At the r2SCAN-D4//PBE0-D3(BJ) level, the gas-phase reaction Hf(NEt2)4 + H2O → Hf(NEt2)3(OH) + HNEt2 (remark: not checked against measurements; the reactants first form a complex; the barrier from the reactants' complex may be much higher) shows a H_TS − ΣH(separated reactants) at 298 K, one step of -32.3 kJ mol⁻¹. At the ωB97M(2)//PBE0-D3(BJ) level, the gas-phase reaction Ga(dmap)3 + H2O → Ga(OH)(dmap)2 + Hdmap (dmap: 1-dimethylamino-2-propoxo) (remark: not checked against measurements; the barrier from the reactants' complex may be much higher) shows a H_TS − ΣH(separated reactants) at 298 K, one step of 13.7 kJ mol⁻¹.